[SevenNet-0 (machine-learned potential)] Br1 Mg1 O6 Tl1 (P312): lowest optical phonon frequency at Γ (imaginary shown as negative) = 78.20 1/cm
[PET-MAD-S 1.6+D3(BJ) (machine-learned potential)] Cu3 Na1 S2 Se2 Zr1 (Cmm2): lowest optical phonon frequency at Γ (imaginary shown as negative) = 62.18 1/cm
[SevenNet-0 (machine-learned potential)] Mg4 Rb1 Sb3 (P4/mmm): lowest optical phonon frequency at Γ (imaginary shown as negative) = 32.42 1/cm
[DFT (PBEsol)] As4 Ca3 Cd2 (C2/m): lowest optical phonon frequency at Γ (imaginary shown as negative) = 61.67 1/cm
[AM05] Al2 Co1 Ni1 (Fm-3m): lowest optical phonon frequency at Γ (imaginary shown as negative) = 195.5 1/cm
[DFT-LDA] ordered Li3As0.5Sb0.5 (P-6m2): lowest optical phonon frequency at Γ (imaginary shown as negative) = 68.80 1/cm, average electronic part of the relative permittivity = 7.851, isotropically averaged refractive index n(λ → ∞) = 2.802
[PET-OMat-S (machine-learned potential)] In1 N4 Sc2 Y1 (Pmmm): lowest optical phonon frequency at Γ (imaginary shown as negative) = 111.9 1/cm
[DFT (PBEsol)] Ba2 F1 Ni1 O3 (P4/nmm): lowest optical phonon frequency at Γ (imaginary shown as negative) = 41.77 1/cm
[EAM (force field)] Fe2Co2Ni (R3m): lowest optical phonon frequency at Γ (imaginary shown as negative) = 67.02 1/cm
[MACE-MPA-0 (machine-learned potential)] In7P4Sb3 (R3m): lowest optical phonon frequency at Γ (imaginary shown as negative) = 20.60 1/cm
[DFT (PBEsol)] Ru7Ge3Si (P-6m2): lowest optical phonon frequency at Γ (imaginary shown as negative) = -113.7 1/cm
[HISS] Ge1 Rh2 Si1 Sr1 (I4mm): lowest optical phonon frequency at Γ (imaginary shown as negative) = 133.6 1/cm
[DFT (PBEsol)] Cu2 Gd2 In1 (P4/mbm): lowest optical phonon frequency at Γ (imaginary shown as negative) = 69.55 1/cm
[MACE-MPA-0 (machine-learned potential)] Co2 Mn1 Ti1 (P4/mmm): lowest optical phonon frequency at Γ (imaginary shown as negative) = 159.5 1/cm
[DFT (PBEsol)] 4H-ZnS (P63mc), +2% uniaxial strain along [0001], other dimensions held: lowest optical phonon frequency at Γ (imaginary shown as negative) = 51.82 1/cm, average electronic part of the relative permittivity = 6.048, isotropically averaged refractive index n(λ → ∞) = 2.459; vs experiment: unstrained ZnS (phase not stated): refractive index = 2.356 (Ag-activated); unstrained ZnS (zincblende, F-43m): electronic permittivity = 5.14
[AM05] LiCu3ZrTe4 (P-43m): lowest optical phonon frequency at Γ (imaginary shown as negative) = 58.93 1/cm